First-principles data

At the DFT-r2SCAN level, Ir3Ga2B (Pmm2) shows an average interband dielectric loss factor ε″ over the 800–2500 nm band of 22. According to r²SCAN+rVV10 shifted to the HSE06 gap, CsTlRe₂O₈ (#164) has an absorption threshold for vertical transitions at α = 1 μm⁻¹ of 4.87 eV, a calculated optical absorption onset relative to Eg of 0.09 eV, an absorption threshold for vertical transitions at α = 10 μm⁻¹ of 4.88 eV, a direct absorption coefficient at 589 nm of 0.00 per μm and an ideal solar cell efficiency η (thickness L = 0.5 μm, direct absorption) of 0.0 %. At the DFT-r2SCAN level, LiSr₃SbO₆ (#167) shows an average net Bader charge per Li atom of 0.91 e, an average net Bader charge per Sr atom of 1.60 e, an average net Bader charge per Sb atom of 2.96 e and an average net Bader charge per O atom of -1.44 e. According to r²SCAN+rVV10, C₅H₃AgBrNO₃S (#15) has a me* (DOS) of 2.4 m0, a 300 K effective density of conduction-band states NC of 9.2e+19 per cm³, an energy difference between the first and second conduction bands of 0.00 eV, an effective hole mass of 14 m0, a mh* (DOS) of 12 m0 and a VB effective density of states at room temperature of 1e+21 per cm³. At the DFT-r2SCAN level, LaNiRhGaSb (#129) shows a resistivity × MFP, worst axis of 34.4 ×10⁻¹⁶ Ω m². At the r²SCAN shifted to the HSE06 gap level, Mg₂VN₃ (#36) shows a zero-frequency electronic refractive index of 2.39, a high-frequency dielectric constant ε∞ of 5.70, a refractive index n (λ = 589 nm) of 2.52, a long-wavelength birefringence of 0.119, a refractive-index anisotropy at 589 nm of 0.134 and an Abbe coefficient of 13. According to r²SCAN+U, Sr4Mn3O10 (Cmce) has an elastic stiffness constant C44 of 71.7 GPa, an elastic stiffness constant C55 of 55.3 GPa and an elastic stiffness constant C66 of 48.7 GPa. At the DFT-r2SCAN level, K₃Dy₂ErO₆ (#12) (remark: 4f levels left out) shows a formation energy relative to the convex hull of 1 meV per atom and a density of 6.16 g cm⁻³.